According to PBEsol, hexagonal Ta4NbVN6 (P-6, No. 174) (at 7.5 GPa) has a N(E) within ~0.4 eV of E_F of 0.185 states/eV per atom.
According to r2SCAN, trigonal ordered Sn0.4375Ge0.125Si0.4375 (P3m1, No. 156) (at 4 GPa) has a ΔV/V_0 of -5.601 %.
At the PBE+D3(BJ) level, trigonal Sn3S5Se (P3m1, No. 156) (-2.25% biaxial strain in the (0001) plane) shows a relative change in the (0001) interplanar spacing of 1.933 %.
At the PBE level, orthorhombic HfPtSi2 (Pmn21, No. 31) (+1.5% biaxial strain in the (100) plane) shows a N(E) within ~0.2 eV of E_F of 0.292 states/eV per atom, a ΔE vs. the undeformed cell of 4.105 meV atom⁻¹ and a mean in-plane stress (negative in compression) of 2.701 GPa.
According to HSEsol, α-NaOH (Cmcm) (-1.5% uniaxial strain along [100]) has a theoretical min. direct gap of 4.449 eV.
According to PBEsol, rhombohedral Cu3NiAl4 (R3, No. 146) has a mass density of 5.736 g cm⁻³ and a ⟨d_NN⟩ of 2.450 Å.
At the PBE level, trigonal ordered Al0.75Ga0.25N (P3m1, No. 156) (at 1.5 GPa) shows a conduction-band effective mass of 0.28 m_0.
At the LDA level, hexagonal Co2AuNiAs2 (P-62m, No. 189) (remark: doubtful: the average over energy may be far from the value at the Fermi level itself, and can even change the other way) shows a N(E) within ~0.4 eV of E_F of 0.931 states/eV per atom.
At the r²SCAN+rVV10 level, triclinic ordered GeS0.5Se0.5 (P1, No. 1) shows a hole conductivity effective mass (directional harmonic mean) of 0.976 m_0 and an energy per atom referenced to the Pm atomic arrangement of -0.034 meV atom⁻¹.
At the PBE level, trigonal K2Mg2PSb (P3m1, No. 156) shows a heat of formation of -0.39 eV atom⁻¹.
According to PET-OMat-S (machine-learned potential), orthorhombic FePt2Mn (Pmmm, No. 47) (remark: not the ground state) has an average volume per atom of 14.4 A^3/atom.
According to r2SCAN, monoclinic In4Al2As5Sb (Cm, No. 8) has a hole conductivity effective mass (directional harmonic mean) of 0.114 m_0.
According to PBEsol, trigonal InAl2P3 (P3m1, No. 156) has an average volume per atom of 22.0 A^3/atom.
According to PBEsol, tetragonal Co2Pd3Si10 (I4/mmm, No. 139) (+0.8% biaxial strain in the (001) plane) has a N(E) within ~0.4 eV of E_F of 0.254 states/eV per atom, a ΔE vs. the undeformed cell of 0.514 meV atom⁻¹ and a mean in-plane stress (negative in compression) of 0.844 GPa.
According to PET-OMat-S (machine-learned potential), Sr2MnFeO6 (P4/mmm) has a G_VRH of 83.30 GPa, a Young's modulus (Voigt–Reuss–Hill average) of 204.1 GPa, a single-crystal elastic constant C11 of 239.5 GPa, a single-crystal elastic constant C12 of 63.57 GPa, a single-crystal elastic constant C13 of 67.85 GPa and a single-crystal elastic constant C33 of 234.7 GPa.
According to PBE, a sheet of Sb4SSe3Te2 has a ⟨d_NN⟩ of 2.872 Å, a vertical distance between the top and bottom atoms of 7.090 Å, a cell length a of 4.124 Å, a b-axis lattice constant of 7.144 Å and a mean Sb-site bond distance (CN = 6) of 2.940 Å.
At the r2SCAN level, orthorhombic PbZrO3 (Pnma, No. 62) (remark: doubtful: it includes the strain energy of another functional's geometry) shows a heat of formation of -2.75 eV atom⁻¹.
According to LAK, trigonal HgCd2S2Se (P3m1, No. 156) has a theoretical band gap of 0.71 eV.
At the PBE+U level, orthorhombic ScFeF5 (Cmcm, No. 63) shows a largest single-site spin moment (m_max) of 3.790 Bohr magnetons.
According to PBEsol, orthorhombic Sn2GeSiO8 (Cmm2, No. 35) has a K_0 of 218 GPa.
According to rSCAN, tetragonal ZrTaIrZn (P4mm, No. 99) has a N(E) within ~0.2 eV of E_F of 0.762 states/eV per atom and a mean carrier speed at the Fermi energy of 3.706 10⁵ m/s.
According to PBE, GaAlSe3 (C2/m) (+1% biaxial strain in the (001) plane) has a ΔE vs. the undeformed cell of 1.564 meV atom⁻¹ and a mean in-plane stress (negative in compression) of 1.259 GPa.
At the PBE level, a sheet of GeSe (+1% biaxial strain in its plane) shows a ΔE vs. the undeformed cell of 1.151 meV atom⁻¹ and a mean normal membrane stress (tension positive) of 0.486 N/m.
At the AIREBO (force field) level, diamond (C) (+1% biaxial strain in the (111) plane) shows a lowest q = 0 optical phonon frequency ν_opt (minus sign if imaginary) of 1583 cm⁻¹.